Simulation summary

- monoclinic arsenic triselenide (space group P2_1/c): r2SCAN+rVV10 calculated band gap of a free layer 2.04 eV